Computed values

r²SCAN gives LaAuSi3 (lanthanum gold silicide) in I4mm a field gradient Vzz (La) of -2.48 ×10²¹ V/m², a field gradient's asymmetry (La) of 0.00, a quadrupole coupling size (La) of 12.4 MHz and a highest NQR line (La) of 2.65 MHz.